First-principles data

When the etch step (*O)2SiF2 + HCl(g) + H2O(g) → (*O)SiClF2 + *OH + H2O(g) (HCl breaking the Si-O back bond, with H2O as the proton's relay; once the site has reacted with 1 HF) on α-cristobalite SiO2(101) with 4.9 single silanols per nm² (1.63 nm² cell) is calculated with ωB97M-V//r2SCAN+rVV10 with a CCSD(T) cluster correction (remark: not checked against measurements; a proton is already shared or passed in the adsorbed state), the coadsorption energy of the two molecules before reaction (negative = bound) is -0.69 eV.

When the etch step (*N)SiF3 + HF(g) + H2O(g) → *NH + H2O(g) + SiF4(g) (HF breaking the last Si-N back bond, with H2O as the proton's relay; once the site has reacted with 2 HF; the site also has a dative bond) on (0001) surface of β-Si3N4 with 6.0 NH2 nm⁻² and 6.0 NH nm⁻² (1.50 nm² slab cell) is calculated with RPBE//r2SCAN+rVV10 (remark: not checked against measurements; a proton is already shared or passed in the adsorbed state; the reference surface relaxed to a lower form), the coadsorption energy of the two molecules before reaction (negative = bound) is -0.43 eV.